Calculated properties

the reaction cyclo[CCCHCHCHCH]* → cyclo[CCCCHCHCH]* + H* on Mo(321) by harmonic transition-state theory on rev-vdW-DF2 (remark: this method missed its lab check on barriers) => log10 of the rate constant of the forward reaction in s⁻¹ at 200 °C 5.4, log10 of the rate constant of the forward reaction in s⁻¹ at 300 °C 6.7, log10 of the rate constant of the forward reaction in s⁻¹ at 400 °C 7.7, log10 k_b (s⁻¹ per site, unit coverages) at 300 °C 4.9
orthorhombic Pca2₁ Hf₀.₂₅Zr₀.₇₅O₂, zero external stress, random alloy modelled by one Zr₂₄Hf₈O₆₄ SQS by PBEsol => lattice parameter a 5.250 Å, lattice constant b 5.042 Å, lattice constant c 5.063 Å
Si-H oxidation in Si(SiH₃)(SnH₃)(OH)-H (SiGeSn model cluster) by CH3COOOH(aq), 3 extra explicit H2O, [etchant] = 1 M, multistep oxidation pathway by ωB97M-V/SMD//B3LYP-D4 (remark: this method missed its lab check) => ΔE_elec of the reactant complex vs. separated reactants -44.8 kJ/mol, ΔE_el(separated reactants → TS1, Si–O formation + 2 H transfers) 9.4 kJ/mol, electronic energy of INT (adduct) relative to infinitely separated reactants 1.0 kJ/mol, electronic energy of the second transition state relative to the separated reactants (H-O forms, Si-H breaks, O-O breaks and H transfer) 57.2 kJ/mol, electronic energy ΔE of the product complex referenced to the free reactants -485.7 kJ/mol
second transition state in the aqueous cleavage of the Ge-O bond of Ge(OH)3-OSiH3 (a cluster model of SiGe's oxide) by NH3, 3 further explicit waters, etchant at 1 mol/L, associative path; at this point: Ge-O forms by ωB97M-V/SMD//B3LYP-D4 => Ge-O Wiberg bond order (bond to the leaving group) 0.64, partial charge on the central Ge from IAO population analysis 1.69 e, charge of the departing O atom in the intrinsic atomic orbital basis -1.00 e, Wiberg bond index of the forming Ge–O bond 0.09